Simulation summary

formula; symmetry; method; result
Li12UN6; #148; r2SCAN; "conduction-band density-of-states effective mass 8.0 m0; effective conduction band density of states (300 K) 5.6e+20 per cm³; energy separation between the two lowest conduction bands 0.81 eV; hole effective mass 2.1 m0; hole density-of-states effective mass 3.5 m0; effective valence band density of states (300 K) 1.6e+20 per cm³"
CsHgPuSe3; #63; r2SCAN+rVV10; "conduction-band density-of-states effective mass 4.9 m0; effective conduction band density of states (300 K) 2.7e+20 per cm³; energy separation to the next conduction band of the same spin 0.03 eV; energy offset to the CBM of the other spin channel 0.22 eV; hole effective mass 1.2 m0; hole density-of-states effective mass 0.93 m0"